Calculated properties

## gaseous ZnH(tBu), name: (tert-butyl)hydridozinc
binary-encounter-Bethe (BEB) theory on Hartree-Fock orbitals with an ωB97M-V threshold results
remark: not checked against measurements
electron-impact TICS at 10 eV: 0.259 Å²
electron-impact TICS at 12 eV: 0.645 Å²
electron-impact TICS at 15 eV: 1.98 Å²
electron-impact TICS at 20 eV: 5.05 Å²
electron-impact TICS at 30 eV: 9.55 Å²
electron-impact TICS at 50 eV: 13.3 Å²